Simulation summary

Q: What does r2SCAN give for Σ3 (112)[1-10] symmetric tilt grain boundary of CsCl-structured NiAl with substitutional Ni on Al sites (segregant areal density 2.49 nm^-2)?
A: The closest Ni-Al approach is 2.37 angstrom, the shortest Ni-Ni contact is 2.48 angstrom and the grain boundary expansion relative to the clean boundary, measured along the boundary normal is -0.06 angstrom.